First-principles data

| Compound | Space group | Functional | Result |
|---|---|---|---|
| GaSbO3 | Cc | DFT (r2SCAN) | theoretical minimum direct energy gap 2.74 eV; theoretical band-gap energy (incl. SOC) 2.67 eV |
| Np2PdBaS4 | Cmcm | hybrid DFT (HSE06) | theoretical minimum direct energy gap 0.98 eV |
| In2ZnTe2Se2 | P1 | hybrid DFT (HSE06) | theoretical minimum direct energy gap 1.62 eV; theoretical band-gap energy (incl. SOC) 1.46 eV; theoretical min. direct gap (incl. SOC) 1.46 eV |
| SrLiSb | Pnma | GW (G0W0@r2SCAN) | theoretical minimum direct energy gap 1.62 eV; quasi-particle pole strength at the valence band top 0.77; QP weight at the CBM 0.78; theoretical band-gap energy (incl. SOC) 1.47 eV; theoretical min. direct gap (incl. SOC) 1.47 eV |
| Ga5P3Te2S | Pmm2 | hybrid DFT (HSE06) | theoretical minimum direct energy gap 1.79 eV; theoretical band-gap energy (incl. SOC) 1.54 eV; theoretical min. direct gap (incl. SOC) 1.66 eV |
| AuGa2Cl8 | C2/m | hybrid DFT (HSE06) | theoretical minimum direct energy gap 1.86 eV; theoretical band-gap energy (incl. SOC) 1.79 eV |
| CrIn2ScO6 | R3 | hybrid DFT (HSE06) | theoretical minimum direct energy gap 3.77 eV |
| HgAg2I3Br | Cm | hybrid DFT (HSE06) | theoretical minimum direct energy gap 2.09 eV; theoretical band-gap energy (incl. SOC) 1.85 eV; theoretical min. direct gap (incl. SOC) 1.85 eV |
| C22H18Cl2N2Pd | P-1 | hybrid DFT (HSE06) | theoretical minimum direct energy gap 3.89 eV; theoretical band-gap energy (incl. SOC) 3.85 eV |
| Pd2ZnKF8 | P-1 | hybrid DFT (HSE06) | theoretical minimum direct energy gap 0.65 eV |
| ZrMnLi2S4 | P2/m | hybrid DFT (HSE06) | theoretical minimum direct energy gap 1.02 eV |
| Zr2PdNaF11 | C2/m | hybrid DFT (HSE06) | theoretical minimum direct energy gap 4.46 eV |
| Rb2LiFeAs2 | Ibam | hybrid DFT (HSE06) | theoretical minimum direct energy gap 1.56 eV |
| IrSbSe4 | C2/m | hybrid DFT (HSE06) | theoretical minimum direct energy gap 1.12 eV; theoretical band-gap energy (incl. SOC) 0.95 eV; theoretical min. direct gap (incl. SOC) 1.11 eV |
| Rb2PtF8 | C2/m | hybrid DFT (HSE06) | theoretical minimum direct energy gap 1.64 eV |
| Cu2Sr2SeSF2 | P4mm | hybrid DFT (HSE06) | theoretical minimum direct energy gap 2.66 eV; theoretical band-gap energy (incl. SOC) 2.64 eV |